DFT results

Within LAK, Cd3Nb2P3Sb (R3m) (remark: doubtful: it includes the strain energy of another functional's geometry) is found to have an excess enthalpy over a mechanical mixture of P-43m Nb2Cd3P4 and P-43m Nb2Cd3Sb4 of -9.025 meV per atom.